DFT results

Compound & System & Method & Remark & Result \\
\hline
gas-phase reaction Mn(dmamp)2 → Mn(dmamp) + dmamp & dmamp: 1-dimethylamino-2-methyl-2-propoxo & PBE0-D3(BJ) & not checked against measurements; the functionals disagree widely & bond dissociation enthalpy at 298 K 403.1 kJ/mol; reaction entropy at 298 K and 1 bar 225 J/(mol K) \\
gas-phase reaction Cu(iPrCp)2 → Cu(iPrCp) + iPrCp & - & ωB97M-V//PBE0-D3(BJ) & not checked against measurements; the functionals disagree widely & bond dissociation enthalpy at 298 K 193.7 kJ/mol; Gibbs energy of reaction at 298 K and 1 bar 132 kJ/mol; Gibbs energy of reaction at 500 K and 1 bar 88 kJ/mol; Gibbs energy of reaction at 700 K and 1 bar 44 kJ/mol \\
gas-phase reaction GaMe2(OSiH3) → GaMe(OSiH3) + Me & - & ωB97M-V//PBE0-D3(BJ) & not checked against measurements & bond dissociation enthalpy at 298 K 314.1 kJ/mol; Gibbs energy of reaction at 298 K and 1 bar 270 kJ/mol; Gibbs energy of reaction at 500 K and 1 bar 238 kJ/mol; Gibbs energy of reaction at 700 K and 1 bar 207 kJ/mol \\
the gas-phase reaction TaF3(OH)2 → TaF3(OH) + OH & - & ωB97M-V//PBE0-D3(BJ) & not checked against measurements & bond dissociation enthalpy at 298 K 475.7 kJ/mol; Gibbs energy of reaction at 298 K and 1 bar 427 kJ/mol; Gibbs energy of reaction at 500 K and 1 bar 394 kJ/mol; Gibbs energy of reaction at 700 K and 1 bar 361 kJ/mol \\